Task: estimate the transition-state theory on optB88-vdW//r2SCAN+rVV10 (no better than guessing on published processes) result for the initial uptake of HfCl4 after the inhibitor acetylacetone (enol) (100 Pa; a layer with a one-molecule gap in each cell wherever it stays) on disordered RuO2 layer on Ru(0001), with 3.8 OH per nm² (a model of ruthenium's native oxide) versus amorphous SiO2 with 4.1 OH per nm² (precursor at 10 Pa) (remark: r2SCAN+rVV10 missed its lab check on sticking probabilities; first steps on ideal surfaces, not a film's selectivity; one patch of a glass that a learned potential made; the slab has a lower form; this approach missed its lab check on selectivity; uptake on oxidised Ru is rough).
Answer: log10 of the uptake rate on oxidised Ru over that on SiO2 (150 °C) 0.0, log10 of the uptake rate on oxidised Ru over that on SiO2 (250 °C) 0.0 and log10 of the uptake rate on oxidised Ru over that on SiO2 (350 °C) 0.1